DFT results

RhIn3 (Pnma) by r2SCAN meta-GGA => CIELAB lightness 79, color coordinate a* 0.00, b* 2, CIELAB chroma C* 2
Sc4GaSiC2 (P-6m2) by r2SCAN meta-GGA => CIELAB lightness 78, color coordinate a* 0.00, b* 10, CIELAB chroma C* 10
ZrPd4Zn2In (P4/mmm) by r2SCAN meta-GGA => CIELAB lightness 71, color coordinate a* -2, b* -7, CIELAB chroma C* 7
SrAuZnGe2 (I-4m2) by r2SCAN meta-GGA => CIELAB lightness 74, color coordinate a* 1, b* -7, CIELAB chroma C* 7
ScZrCd6 (P-6m2) by r2SCAN meta-GGA => CIELAB lightness 76, color coordinate a* 3, b* 1, CIELAB chroma C* 3
LaSnSi (Cmcm) by r2SCAN meta-GGA => CIELAB lightness 77, color coordinate a* 1, b* 5, CIELAB chroma C* 5
Pd2AgAs (Cmcm) by r2SCAN meta-GGA => CIELAB lightness 78, color coordinate a* 1, b* 8, CIELAB chroma C* 8
PdPt3Si2 (Pmc2_1) by r2SCAN meta-GGA => CIELAB lightness 79, color coordinate a* 1, b* 6, CIELAB chroma C* 6
W3CrB3 (Cmcm) by r2SCAN meta-GGA => CIELAB lightness 78, color coordinate a* 3, b* 4, CIELAB chroma C* 5
Sr2Pt3Ga4Al (P-4m2) by r2SCAN meta-GGA => CIELAB lightness 81, color coordinate a* 3, b* 4, CIELAB chroma C* 5
ZrPd2Si2 (Cmc2_1) by r2SCAN meta-GGA => CIELAB lightness 74, color coordinate a* 1, b* 3, CIELAB chroma C* 4
Au4Zn8Ga (Pmm2) by r2SCAN meta-GGA => CIELAB lightness 88, color coordinate a* -1, b* 6, CIELAB chroma C* 6
Hf2NiP2 (P6_3/mmc) by r2SCAN meta-GGA => CIELAB lightness 78, color coordinate a* -4, b* 1, CIELAB chroma C* 4
Ca2PdZn4Ga3 (P-4m2) by r2SCAN meta-GGA => CIELAB lightness 83, color coordinate a* -4, b* 7, CIELAB chroma C* 8
HfTi3As2 (I4mm) by r2SCAN meta-GGA => CIELAB lightness 76, color coordinate a* 1, b* 5, CIELAB chroma C* 5
V3Fe4Zn (R-3m) by r2SCAN meta-GGA => CIELAB lightness 76, color coordinate a* 1, b* -5, CIELAB chroma C* 5
La8GeAs3Te4 (R-3m) by r²SCAN+rVV10 => CIELAB lightness 60, color coordinate a* -6, b* -5, CIELAB chroma C* 7
Sr2Ag3Ga (Pmm2) by r2SCAN meta-GGA => CIELAB lightness 82, color coordinate a* -2, b* -2, CIELAB chroma C* 3
Mg2PdGa3 (Pmm2) by r2SCAN meta-GGA => CIELAB lightness 89, color coordinate a* -2, b* 1, CIELAB chroma C* 2
Y2Ag4Al3 (Fmmm) by r2SCAN meta-GGA => CIELAB lightness 80, color coordinate a* -2, b* 1, CIELAB chroma C* 2
LaMgZn10 (Pmmm) by r2SCAN meta-GGA => CIELAB lightness 86, color coordinate a* -1, b* 1, CIELAB chroma C* 2
Y4Pd3Ag (Pmm2) by r2SCAN meta-GGA => CIELAB lightness 77, color coordinate a* -1, b* 9, CIELAB chroma C* 9
Ba3Pt2Sn3 (Cmcm) by r2SCAN meta-GGA => CIELAB lightness 70, color coordinate a* 0.00, b* 0.00, CIELAB chroma C* 0.00
Ni3Sn4 (R-3m) by r2SCAN meta-GGA => CIELAB lightness 79, color coordinate a* 1, b* -1, CIELAB chroma C* 2
Mg2Ni3Ge (P63/mmc) by r2SCAN meta-GGA => CIELAB lightness 78, color coordinate a* 4, b* 6, CIELAB chroma C* 7
Ni7GaAs2 (I4/mmm) by r2SCAN meta-GGA => CIELAB lightness 83, color coordinate a* -2, b* 11, CIELAB chroma C* 11
Y2Rh4SnGe3 (P-4m2) by r2SCAN meta-GGA => CIELAB lightness 76, color coordinate a* 3, b* 8, CIELAB chroma C* 9
Nb2RhAl3 (P6_3/mmc) by r2SCAN meta-GGA => CIELAB lightness 76, color coordinate a* 1, b* -2, CIELAB chroma C* 2
Y3BiSe2 (P-3m1) by r²SCAN+rVV10 => CIELAB lightness 61, color coordinate a* 6, b* 5, CIELAB chroma C* 8
Ba3CdTe2O9 (P-3m1) by r2SCAN meta-GGA => CIELAB lightness 36, color coordinate a* 3, b* -3, CIELAB chroma C* 4
Sb3Te (Pmm2) by r²SCAN+rVV10 => CIELAB lightness 94, color coordinate a* 0.00, b* 0.00, CIELAB chroma C* 1
Y3Cu2Sn4 (C2/m) by r2SCAN meta-GGA => CIELAB lightness 76, color coordinate a* 2, b* 0.00, CIELAB chroma C* 2